First-principles data

At the HSE06 on r2SCAN+rVV10 geometries level, t-Hf0.5Zr0.5O2 (P42/nmc) doped with N and F at 1.56% and 1.56% of the anion positions, respectively (0 GPa, Hf16Zr16O62NF quasirandom supercell, single configuration) (remark: the same calculation in r2SCAN+rVV10 missed its lab check) shows an energy difference from the polar Pca2_1 phase, E − E(Pca2_1) of 56.4 meV per formula unit.
At the HSE06 on r2SCAN+rVV10 geometries level, monoclinic (P21/c) HfO2 with Al on 3.12% of the cation sites and H on 1.56% of the anion sites (stress-free, one quasi-random Hf31AlO63H cell) (remark: not checked against measurements) shows an energy difference from the polar Pca2_1 phase, E − E(Pca2_1) of -66.7 meV per formula unit.
At the HSE06 on r2SCAN+rVV10 geometries level, tetragonal (P42/nmc) Hf0.5Zr0.5O2 with La on 6.25% of the cation sites, compensating vacancies on 1.56% of the O sites and uncompensated vacancies on 3.12% of the O sites (stress-free, one quasi-random Hf15Zr15La2O61 cell) (remark: the same calculation in r2SCAN+rVV10 missed its lab check; the tetragonal cell is distorted, and is tetragonal only on average) shows an energy difference from the polar Pca2_1 phase, E − E(Pca2_1) of 10.6 meV per formula unit.
At the HSE06 on r2SCAN+rVV10 geometries level, antipolar orthorhombic Pbca Hf0.25Zr0.75O2 with an aluminum cation fraction of 12.5% and a compensating oxygen-vacancy concentration of 3.12% of O sites (0 GPa, Zr21Hf7Al4O62 quasirandom supercell, single configuration) (remark: not checked against measurements; a more distorted form of the stress-free polar phase is lower) shows an energy difference from the polar Pca2_1 phase, E − E(Pca2_1) of 17.1 meV per formula unit.
At the HSE06 on r2SCAN+rVV10 geometries level, Sr/Ta-codoped HfO2 in the antipolar Pbca phase, 3.12 cation% Sr and 6.25 cation% Ta (0 GPa, Hf29Ta2SrO64 quasirandom supercell, single configuration) (remark: not checked against measurements) shows an energy difference from the polar Pca2_1 phase, E − E(Pca2_1) of -13.4 meV per formula unit.
According to r2SCAN meta-GGA, non-polar orthorhombic (Pbcn) HfO2 with N on 1.56% of the anion sites and F on 1.56% of the anion sites (supercell of Hf32O62NF, σij = 0 for all components) (remark: not checked against measurements) has an energy difference from the polar Pca2_1 phase, E − E(Pca2_1) of 30.2 meV per formula unit.
At the GGA-PBEsol level, La/V-codoped HfO2 in the antipolar Pbca phase, 9.38 cation% La and 9.38 cation% V (0 GPa, Hf26La3V3O64 quasirandom supercell, single configuration) (remark: not checked against measurements; the polar phase is strongly distorted) shows an energy difference from the polar Pca2_1 phase, E − E(Pca2_1) of 25.5 meV per formula unit.
At the r2SCAN meta-GGA level, the tetragonal polymorph of Hf0.5Zr0.5O2 (P42/nmc) with 6.25% of its cation sites taken by Sr and 12.5% by Ta (0 GPa, Hf13Zr13Ta4Sr2O64 quasirandom supercell, single configuration) (remark: the same calculation in r2SCAN+rVV10 missed its lab check; the tetragonal cell is distorted, and is tetragonal only on average) shows an energy difference from the polar Pca2_1 phase, E − E(Pca2_1) of 7.2 meV per formula unit.
According to r2SCAN+rVV10, Mg/Ta-codoped ZrO2 in the antipolar Pbca phase, 3.12 cation% Mg and 6.25 cation% Ta (0 GPa, Zr29Ta2MgO64 quasirandom supercell, single configuration) (remark: not checked against measurements) has an energy difference from the polar Pca2_1 phase, E − E(Pca2_1) of -13.2 meV per formula unit.
At the HSE06 on r2SCAN+rVV10 geometries level, the tetragonal polymorph of Hf0.5Zr0.5O2 (P42/nmc) with 12.5% of its cation sites taken by Sc and 6.25% by W (0 GPa, Hf13Zr13Sc4W2O64 quasirandom supercell, single configuration) (remark: the same calculation in r2SCAN+rVV10 missed its lab check; the tetragonal cell is distorted, and is tetragonal only on average) shows an energy difference from the polar Pca2_1 phase, E − E(Pca2_1) of 7.3 meV per formula unit.
At the HSE06 on r2SCAN+rVV10 geometries level, Sr-Nb co-doped Pbcn HfO2 (6.25 cat.% Sr, 12.5 cat.% Nb) (0 GPa, Hf26Nb4Sr2O64 quasirandom supercell, single configuration) (remark: not checked against measurements) shows an energy difference from the polar Pca2_1 phase, E − E(Pca2_1) of -25.7 meV per formula unit.
At the r2SCAN+rVV10 level, Mg-Nb co-doped Pbcn HfO2 (3.12 cat.% Mg, 6.25 cat.% Nb) (0 GPa, Hf29Nb2MgO64 quasirandom supercell, single configuration) (remark: not checked against measurements) shows an energy difference from the polar Pca2_1 phase, E − E(Pca2_1) of 54.6 meV per formula unit.
According to r2SCAN meta-GGA, La,Sc-codoped t-ZrO2 (P42/nmc) with 3.12% La and 3.12% Sc on the cation sublattice and 1.56% of O sites vacant for charge compensation (0 GPa, Zr30LaScO63 quasirandom supercell, single configuration) (remark: the same calculation in r2SCAN+rVV10 missed its lab check) has an energy difference from the polar Pca2_1 phase, E − E(Pca2_1) of 9.9 meV per formula unit.
According to r2SCAN meta-GGA, barium and tantalum co-doped Hf0.5Zr0.5O2, monoclinic P21/c polymorph, 6.25% and 12.5% of cation sites respectively (0 GPa, Hf13Zr13Ta4Ba2O64 quasirandom supercell, single configuration) (remark: not checked against measurements; the monoclinic phase is strongly distorted) has an energy difference from the polar Pca2_1 phase, E − E(Pca2_1) of -65.7 meV per formula unit.
According to r2SCAN meta-GGA, Ca/Nb-codoped ZrO2 in the antipolar Pbca phase, 6.25 cation% Ca and 12.5 cation% Nb (0 GPa, Zr26Nb4Ca2O64 quasirandom supercell, single configuration) (remark: not checked against measurements) has an energy difference from the polar Pca2_1 phase, E − E(Pca2_1) of -5.6 meV per formula unit.
At the HSE06 on r2SCAN+rVV10 geometries level, Hf0.75Zr0.25O2:Ge (3.12 cat%) in the monoclinic P21/c phase (0 GPa, Hf23Zr8GeO64 quasirandom supercell, single configuration) (remark: not checked against measurements) shows an energy difference from the polar Pca2_1 phase, E − E(Pca2_1) of -65.3 meV per formula unit.
At the r2SCAN+rVV10 level, the tetragonal polymorph of HfO2 (P42/nmc) with 3.12% of its cation sites taken by La and 3.12% by V (0 GPa, Hf30LaVO64 quasirandom supercell, single configuration) (remark: this method missed its lab check; the tetragonal cell is distorted, and is tetragonal only on average) shows an energy difference from the polar Pca2_1 phase, E − E(Pca2_1) of 26.7 meV per formula unit.
At the r2SCAN meta-GGA level, antipolar orthorhombic Pbca Hf0.75Zr0.25O2 with a strontium cation fraction of 3.12% and a compensating oxygen-vacancy concentration of 1.56% of O sites (0 GPa, Hf23Zr8SrO63 quasirandom supercell, single configuration) (remark: not checked against measurements) shows an energy difference from the polar Pca2_1 phase, E − E(Pca2_1) of -17.0 meV per formula unit.
At the DFT-LDA level, Ba-doped, O-deficient tetragonal Hf0.75Zr0.25O2 (P42/nmc) with Ba on 3.12% of cation sites and compensating vacancies on 1.56% of O sites (0 GPa, Hf23Zr8BaO63 quasirandom supercell, single configuration) (remark: the same calculation in r2SCAN+rVV10 missed its lab check; the tetragonal cell is distorted, and is tetragonal only on average) shows an energy difference from the polar Pca2_1 phase, E − E(Pca2_1) of 33.4 meV per formula unit.